First-principles data

crystal, space group, functional, result
Sr3CuZn2Si3(312) surface, No. 63, DFT (r2SCAN), vacuum work function 3.35 eV
NaCa15Ir8Ta8O48, No. 1, DFT (r2SCAN), cell volume per atom 11.8 Å³/atom